Computed values

Formula & System & Theory & Remark & Result \\
\hline
amorphous SiO2 with 4.1 OH per nm² & reaction OH* + CF3COOH → O2CCF3* + H2O, 1.45 nm² cell & optB88-vdW//r2SCAN+rVV10 & r2SCAN+rVV10 missed its lab check on barriers; one patch of a glass that a learned potential made; the slab has a lower form & activation barrier (from the adsorbed state) 1.17 eV; transition-state energy (relative to the separated reactants) 0.06 eV \\
Si(111):Cl & reaction AsH3(g) + Cl* → AsH2* + HCl(g) (exchange with a surface group; the two bonds swap partners) at a surface Si atom, in-plane supercell area of 1.15 nm² & HSE06-D3(BJ)//r2SCAN+rVV10 with a CCSD(T) cluster correction & not checked against measurements & activation barrier (from the adsorbed state) 2.61 eV; transition-state energy (relative to the separated reactants) 2.43 eV; reverse barrier (from the adsorbed products) 2.34 eV; overall barrier (largest rise from any state to a later one, desorption included) 2.61 eV \\